DFT results

Calculations on TiTaSi2 (P-6m2) with LDA yield an E_form of -0.44 eV atom⁻¹.
With MACE-MPA-0+D3(BJ) (machine-learned potential), we obtain for Mg₆SiGe₂ (Immm) an E_form of -0.23 eV atom⁻¹.
With revPBE, we obtain for RbAgC₂N₂ (R3̄) an E_form of -0.12 eV atom⁻¹.
With PET-OMAD-S (machine-learned potential), we obtain for Pt₄Al₂P₃I₃ (P3m1) an E_form of -0.35 eV atom⁻¹.
With MACE-MPA-0+D3(BJ) (machine-learned potential), we obtain for a 2D form of In₆Te₂Se₃S (Cm) (1 layer thick) an E_form of -0.37 eV atom⁻¹.
Calculations on ordered In₀.₅Ga₀.₅Se (P6₃mc) with optB88-vdW (remark: doubtful: it includes the strain energy of another functional's geometry) yield an E_form of -0.51 eV atom⁻¹.
With PBE+D3(BJ), we obtain for a 2D form of BiSb₃Se₂Te₄ (Cm) (1 layer thick) an E_form of -0.13 eV atom⁻¹.
With MACE-MPA-0 (machine-learned potential), we obtain for MgZnSn4O10 (Amm2) an E_form of -1.88 eV atom⁻¹.
With LDA, we obtain for Zn2InGaAl2O8 (C2/m) an E_form of -2.38 eV atom⁻¹.
With optB88-vdW, we obtain for Ti₅NbN₆ (C2/m) (remark: doubtful: it includes the strain energy of another functional's geometry) an E_form of -1.89 eV atom⁻¹.
Calculations on ScIn₃C₃ (P6̄m2) with PBEsol yield an E_form of 0.97 eV atom⁻¹.
With PET-MAD-S 1.6+D3(BJ) (machine-learned potential), we obtain for Mo3S4Se2 (Cm) an E_form of -0.96 eV atom⁻¹.
With LDA, we obtain for CaZn₂Sb₂ (P3̄m1) an E_form of -0.38 eV atom⁻¹.
With vdW-DF-C09, we obtain for Sr2Ca2SnGe (Pmn21) an E_form of -0.78 eV atom⁻¹.
Calculations on WAsI (Pm) with LDA (remark: doubtful: it includes the strain energy of another functional's geometry) yield an E_form of 0.07 eV atom⁻¹.
Calculations on BaSr₃Hg₂Bi₄ (Cm) with PBE (remark: doubtful: it includes the strain energy of another functional's geometry) yield an E_form of -0.66 eV atom⁻¹.